First-principles data

| compound | space group | case | method | E<sub>surf</sub> [J/m2] |
|---|---|---|---|---|
| Cd1 Cl4 Na2 | Pbam | (010) slab, 5.9 Å thick | BLYP | 0.2 |
| In1 Sb1 Te3 | Cc | (010) slab, 12.2 Å thick | DFT (PBE) | 0.1 |
| AlSb | F-43m | (110) surface, 10.9 Å film | PET-MAD-S 1.6 (machine-learned potential) | 0.7 |
| Ge1 Pd1 Pt1 Si1 | Pmn2<sub>1</sub> | (100) slab, 7.2 Å thick | DFT-LDA | 1.6 |